First-principles data

- ThTlAuSe3 (Cmcm): PET-OMat-S (machine-learned potential) volume 28.9 Å³ per atom